| Formula | Space group | System | Theory | Remark | Result | measured |
|---|---|---|---|---|---|---|
| Tc2ThSi2 | I4/mmm | +1.6% biaxial strain parallel to (001) | optB86b-vdW | - | density of states within about 0.2 eV of the Fermi level 0.925 states/eV per atom; mean in-plane stress, positive in tension 1.343 GPa | - |
| ordered Nb0.25Ta0.75Si | Pmmm | at 5 GPa | LDA | - | density of states within about 0.2 eV of the Fermi level 0.412 states/eV per atom | - |
| RuNi2Ge | Fm-3m | - | AM05 | - | density of states within about 0.2 eV of the Fermi level 1.372 states/eV per atom; mean Fermi velocity 1.636 10⁵ m/s | - |
| NiCoB2 | Amm2 | - | PBE | - | density of states within about 0.2 eV of the Fermi level 0.528 states/eV per atom; mean Fermi velocity 3.220 10⁵ m/s | - |
| CsCl-type RuTi | - | uniaxially strained by +1% along [001] | PBE | - | density of states within about 0.2 eV of the Fermi level 0.274 states/eV per atom; mean Fermi velocity 6.285 10⁵ m/s; energy relative to the unstrained cell 1.284 meV/atom; uniaxial stress, positive in tension 3.281 GPa | - |
| WTi | Pm-3m | - | PW91 | - | density of states within about 0.2 eV of the Fermi level 1.689 states/eV per atom; mean Fermi velocity 4.421 10⁵ m/s | - |
| ZnMn | Pm-3m | +1% biaxial strain parallel to (110) | PBEsol | - | density of states within about 0.2 eV of the Fermi level 0.521 states/eV per atom; mean Fermi velocity 2.814 10⁵ m/s; largest spin moment on one atom 2.812 μB; energy relative to the unstrained cell 2.165 meV/atom; mean in-plane stress, positive in tension 2.798 GPa | unstrained Mn0.50Zn0.50 (alloy, β1, CsCl type, Pm-3m): ordered moment 3.4 μB (for Mn, canted, total Mn moment, neutron diffraction) |
| SnZrTe | P4/nmm | - | PBE | - | density of states within about 0.2 eV of the Fermi level 0.255 states/eV per atom; shear modulus (Hill average) 53.42 GPa; Young's modulus (Hill average) 132.0 GPa; elastic constant C11 138.3 GPa; elastic constant C12 66.59 GPa; elastic constant C13 43.61 GPa | - |
| MoSiC2 | P6_3mc | - | LDA | - | density of states within about 0.2 eV of the Fermi level 0.351 states/eV per atom; shear modulus (Hill average) 105.5 GPa; Young's modulus (Hill average) 274.9 GPa; elastic constant C11 389.8 GPa; elastic constant C12 160.5 GPa; elastic constant C13 130.0 GPa | - |
| cobalt | Fd-3m | - | PBEsol | - | density of states within about 0.2 eV of the Fermi level 1.227 states/eV per atom; spin polarisation near the Fermi level -63.79 %; largest spin moment on one atom 1.774 μB | Co (P63/mmc): ordered moment 1.72 μB (for Co, 0 K, neutron diffraction) |
| VZr2CN2 | P-3m1 | - | revTPSS | doubtful | density of states within about 0.2 eV of the Fermi level 0.445 states/eV per atom | - |
| hexagonal rhenium diboride | P6_3/mmc | - | PBEsol | - | density of states within about 0.2 eV of the Fermi level 0.211 states/eV per atom | - |
| alpha-zirconium | P6_3/mmc | - | r2SCAN | - | density of states within about 0.2 eV of the Fermi level 0.828 states/eV per atom; mean Fermi velocity 3.820 10⁵ m/s | - |
| NiCo2Si6 | P-3m1 | -1.5% biaxial strain parallel to (0001) | optB88-vdW | - | density of states within about 0.2 eV of the Fermi level 0.237 states/eV per atom | - |
| TiAlN2 | P4/mmm | - | r2SCAN | - | density of states within about 0.2 eV of the Fermi level 0.249 states/eV per atom; mean Fermi velocity 6.681 10⁵ m/s; shear modulus (Hill average) 201.8 GPa; Young's modulus (Hill average) 487.6 GPa; elastic constant C11 593.0 GPa; elastic constant C12 101.8 GPa | Ti0.5Al0.5N (alloy): Young's modulus 450 GPa (film, sputtered coating, approximate value, residual stress -1.5 GPa) |
| cubic perovskite CaMoO3 | Pm-3m | - | PBE | - | density of states within about 0.2 eV of the Fermi level 0.370 states/eV per atom; shear modulus (Hill average) 63.64 GPa; Young's modulus (Hill average) 171.4 GPa; elastic constant C11 350.8 GPa; elastic constant C12 104.5 GPa; elastic constant C44 39.54 GPa | - |
| V4C | Pm-3m | - | r2SCAN | - | density of states within about 0.2 eV of the Fermi level 1.180 states/eV per atom | - |
| ordered Hf0.6Zr0.4N | C2/m | uniaxially strained by -1% along [100] | PBE | - | density of states within about 0.2 eV of the Fermi level 0.330 states/eV per atom; energy relative to the unstrained cell 1.158 meV/atom; uniaxial stress, positive in tension -3.057 GPa | - |
| OsNbLi2S6 | R-3 | - | PBEsol | - | density of states within about 0.2 eV of the Fermi level 0.708 states/eV per atom | - |
| IrScSi3 | I4mm | - | r2SCAN+rVV10 | - | density of states within about 0.2 eV of the Fermi level 0.279 states/eV per atom | - |
| T′-La2CuO4 | I4/mmm | - | optB88-vdW | doubtful | density of states within about 0.2 eV of the Fermi level 0.167 states/eV per atom | - |
| WReSe4 | P-6m2 | at 2 GPa | r2SCAN | - | density of states within about 0.2 eV of the Fermi level 0.518 states/eV per atom | - |
| HfSnSe4 | P-3m1 | on the lattice of HfTiSe4 | PBE+D3(BJ) | - | density of states within about 0.2 eV of the Fermi level 0.127 states/eV per atom | - |
| ScAs2S4I | P4/mmm | - | r2SCAN | - | density of states within about 0.2 eV of the Fermi level 0.286 states/eV per atom | - |
| AgCuAl2 | Cm | -0.8% uniaxial strain along [001] | r2SCAN | - | density of states within about 0.2 eV of the Fermi level 0.301 states/eV per atom; mean Fermi velocity 10.38 10⁵ m/s | - |
| FeB-type hafnium monosilicide | Pnma | shear strain of +1.5% between the [001] and [010] directions | PBEsol | - | density of states within about 0.2 eV of the Fermi level 0.216 states/eV per atom; energy relative to the unstrained cell 0.987 meV/atom; shear stress 1.279 GPa | - |
| CaNSe3 | R-3 | - | LDA | - | density of states within about 0.2 eV of the Fermi level 0.167 states/eV per atom | - |
| InAlBi2 | R3m | +0.8% biaxial strain in the (0001) plane | PBEsol | doubtful | density of states within about 0.2 eV of the Fermi level 0.044 states/eV per atom | - |
| ordered Hf0.75Ti0.25N | Pm-3m | uniaxially strained by +0.5% along [111] | PBE | - | density of states within about 0.2 eV of the Fermi level 0.398 states/eV per atom; energy relative to the unstrained cell 0.199 meV/atom; uniaxial stress, positive in tension 1.556 GPa | - |
| InCuO | Cmme | - | PBEsol | doubtful | density of states within about 0.2 eV of the Fermi level 0.110 states/eV per atom | - |
| alpha-manganese telluride | P6_3/mmc | -4.5% axial strain along [0001] at fixed cross-section | LDA | doubtful | density of states within about 0.2 eV of the Fermi level 0.456 states/eV per atom | - |
| AlNi4Ti | F-43m | -2.4% biaxial strain parallel to (001) | r2SCAN | - | density of states within about 0.2 eV of the Fermi level 0.775 states/eV per atom; energy relative to the unstrained cell 12.82 meV/atom; mean in-plane stress, positive in tension -7.198 GPa | - |